{"formula": "Ir(111)-(2×2)-O (θ = 1/4, fcc sites)", "case": "O atom (in CHO; bonded to C, and to Ir of the surface) of reacted HCHO (split into CHO (on Ir and O) and H (on Ir)), θ = 0.98 nm⁻²", "xc": "RPBE ΔSCF on r2SCAN+rVV10 geometries", "remark": "other products may be lower", "Fermi-referenced O 1s XPS binding energy calibrated to a single measured peak [eV]": 531.46}
{"formula": "Ru(0001), with a quarter layer of O in hcp hollows (2×2)", "case": "surface O atom (bonded to 3 Ru, and to Mg of the adsorbate; 0.1 Å above the adsorbate-free surface's top heavy atom) beside intact adsorbed MgCp2, coverage 0.99 per nm²", "xc": "PBEsol ΔSCF on r2SCAN+rVV10 geometries", "remark": "its lab check passed, but had no case like this; partly dissociated, with a bond stretched by over 18%", "Fermi-referenced O 1s XPS binding energy calibrated to a single measured peak [eV]": 530.72}
{"formula": "hydroxyl-covered monoclinic HfO2(-111) with OH densities of 2.3 nm⁻² (terminal) and 2.3 nm⁻² (bridging)", "case": "O atom (bonded to C, and to Hf of the surface; one of 2 alike) of intact adsorbed tricarbonyl(2,3-dimethylbutadiene)ruthenium, θ = 0.76 nm⁻²", "xc": "HSE06 ΔSCF on r2SCAN+rVV10 geometries", "remark": "its lab check passed, but had no case like this", "BE(O 1s) relative to E_vac of the surface prior to adsorption (single-line experimental calibration) [eV]": 539.23, "O 1s binding energy shift relative to the substrate peak [eV]": 4.04}
{"formula": "α-cristobalite SiO2 (101) with silanol number αOH = 4.9 nm⁻² (single silanols)", "case": "surface O atom (bonded to H and Si, and to Zr of the adsorbate; level with the adsorbate-free surface's top heavy atom) beside the adsorbed product of the step Zr-O-H* + HfCl4 → Zr-O-HfCl3* + HCl (earlier: ZrCl4 binds at O-H and loses Cl as HCl, then H2O replaces the grafted group's Cl with OH, releasing HCl (three times)), θ = 0.61 nm⁻²", "xc": "HSE06 ΔSCF on r2SCAN+rVV10 geometries", "remark": "its lab check passed, but had no case like this; the product may have lower forms", "BE(O 1s) relative to E_vac of the surface prior to adsorption (single-line experimental calibration) [eV]": 539.79, "O 1s binding energy shift relative to the substrate peak [eV]": 1.84}
{"formula": "Si3N4/Si(001)", "case": "added O atom (bonded to 2 Si at 1.61 to 1.64 Å with an angle of 127°; 0.6 Å into the amorphous Si3N4 from the interface) at an N dangling bond (backed by two Si) with O in place of the N (charge 0; 0.6 Å into the amorphous Si3N4 from the interface) in a stack", "xc": "r2SCAN ΔSCF on HSE06 geometries", "remark": "atoms' shifts narrowly missed their lab check; one small model of the interface", "O 1s binding energy relative to the Si valence band maximum, calibrated to one experimental peak [eV]": 531.85}
{"formula": "clean RuAl(110)", "case": "O atom (bonded to C, and to Ru of the surface; one of 3 alike) of intact adsorbed tricarbonyl(1,3-cyclohexadiene)ruthenium, θ = 1.00 nm⁻²", "xc": "PBEsol ΔSCF on r2SCAN+rVV10 geometries", "remark": "its lab check passed, but had no case like this", "Fermi-referenced O 1s XPS binding energy calibrated to a single measured peak [eV]": 531.10}
{"formula": "Si0.5Ge0.5(100)-2×1 with 1 ML of H (one on every dimer atom)", "case": "O atom (in C2H2F3O2; bonded to C, and to Si of the surface) of reacted CF3COOH (turned into C2H2F3O2 (with H from the slab, on Si)), θ = 0.82 nm⁻²", "xc": "HSE06 ΔSCF on r2SCAN+rVV10 geometries", "remark": "one random arrangement of the alloy; other products may be lower", "BE(O 1s) relative to E_vac of the surface prior to adsorption (single-line experimental calibration) [eV]": 536.82}
{"formula": "amorphous Al2O3 surface at a coverage of 7.2 OH per nm²", "case": "surface O atom (bonded to 3 Al; accepting an H bond from O; 2.9 Å below the adsorbate-free surface's top heavy atom) beside intact adsorbed SiHCl3, θ = 0.90 nm⁻²", "xc": "r2SCAN ΔSCF on r2SCAN+rVV10 geometries", "remark": "its lab check passed, but had no case like this; one small patch, and a learned potential made the glass; the surface is metastable, as it has a lower form; at best metastable, as a reacted form is lower; a bond of the surface opens", "BE(O 1s) relative to E_vac of the surface prior to adsorption (single-line experimental calibration) [eV]": 536.03, "O 1s binding energy shift relative to the substrate peak [eV]": 0.00, "O 1s BE shift from the substrate line (initial-state part only) [eV]": -0.07, "relaxation contribution to the O 1s chemical shift with respect to the substrate peak [eV]": 0.07}
{"formula": "bare Rh(111)", "case": "O atom (bonded to H and C, and to Rh of the surface) of intact adsorbed MeOH, coverage 1.01 per nm²", "xc": "PBEsol ΔSCF on r2SCAN+rVV10 geometries", "Fermi-referenced O 1s XPS binding energy calibrated to a single measured peak [eV]": 532.93}
{"formula": "amorphous InGaZnO4 surface at a coverage of 6.9 OH per nm²", "case": "surface O atom (bonded to 2 H and Zn; donating an H bond to Cl, donating an H bond to O; 0.2 Å below the adsorbate-free surface's top heavy atom) beside reacted HCl (split into Cl (on In) and H (on O)), θ = 0.86 nm⁻²", "xc": "PBEsol ΔSCF on r2SCAN+rVV10 geometries", "remark": "its lab check passed, but had no case like this; one small patch, and a learned potential made the glass; the surface is metastable, as it has a lower form; other products may be lower", "BE(O 1s) relative to E_vac of the surface prior to adsorption (single-line experimental calibration) [eV]": 537.30, "O 1s binding energy shift relative to the substrate peak [eV]": 2.66}
{"formula": "clean NiAl(110)", "case": "O atom (bonded to H and C, and to Al of the surface) of intact adsorbed CF3COOH, θ = 1.08 nm⁻²", "xc": "PBEsol ΔSCF on r2SCAN+rVV10 geometries", "remark": "its lab check passed, but had no case like this", "Fermi-referenced O 1s XPS binding energy calibrated to a single measured peak [eV]": 533.00}
{"formula": "Mo(110), with half a layer of O in threefold hollows (2×1)", "case": "surface O atom (bonded to 2 Mo, and to Si of the adsorbate; 0.5 Å above the adsorbate-free surface's top heavy atom) beside reacted Si(OEt)4 (split into C6H15O3Si (on Mo and O) and C2H5O (on Mo)), coverage 0.89 per nm²", "xc": "r2SCAN ΔSCF on r2SCAN+rVV10 geometries", "remark": "its lab check passed, but had no case like this; other products may be lower", "Fermi-referenced O 1s XPS binding energy calibrated to a single measured peak [eV]": 531.22}
{"formula": "bare Si(100) in the p(2×2) buckled-dimer reconstruction", "case": "O atom (in OS; bonded to S, and to Si of the surface) of reacted SOCl2 (split into OS (on Si) and 2 × Cl (on Si)), θ = 0.85 nm⁻²", "xc": "PBEsol ΔSCF on r2SCAN+rVV10 geometries", "remark": "its lab check passed, but had no case like this; other products may be lower", "BE(O 1s) relative to E_vac of the surface prior to adsorption (single-line experimental calibration) [eV]": 536.33}
{"formula": "amorphous HfO2 on amorphous Al2O3", "case": "mean line of the regular O atoms inside the amorphous Al2O3 in a stack", "xc": "HSE06 ΔSCF", "remark": "one small model of the interface; the band offset between the layers probably has the wrong sign", "O 1s binding energy relative to the valence band maximum of amorphous HfO2, calibrated to one measured peak [eV]": 528.24}
{"formula": "bare Al(111)", "case": "O atom (bonded to 2 O, and to Al of the surface) of intact adsorbed O3, coverage 0.91 per nm²", "xc": "RPBE ΔSCF on r2SCAN+rVV10 geometries", "remark": "its lab check passed, but had no case like this; at best metastable, as a reacted form is lower", "Fermi-referenced O 1s XPS binding energy calibrated to a single measured peak [eV]": 533.35}
{"formula": "distorted, bare (100) slab of cubic TaN", "case": "O atom (bonded to H and O; donating an H bond to N) of intact adsorbed H2O2, θ = 0.65 nm⁻²", "xc": "RPBE ΔSCF on r2SCAN+rVV10 geometries", "remark": "its lab check passed, but had no case like this; the thin slab distorts; the surface is metastable, as it has a lower form; the slab is probably too thin, so it may be 0.4 eV off; at best metastable, as a reacted form is lower", "Fermi-referenced O 1s XPS binding energy calibrated to a single measured peak [eV]": 531.82}